crystal	case	method	mean bond distance of the stretching bonds [Å]
Q³ α-cristobalite SiO2(101) surface (4.9 SiOH nm⁻²)	band of the C-H stretch of CH bonded to two C and Hf (5 modes per cell) at the reacting site before the step O-Hf(C5H5)(NMe2)(OH)* + H2O → O-Hf(C5H5)(OH)2* + HNMe2 (earlier: HfCp(NMe2)3 binds at O-H and loses NMe2 as HNMe2, then H2O replaces the grafted group's NMe2 with OH, releasing HNMe2), 1.6 nm² cell	GGA-PBEsol	1.092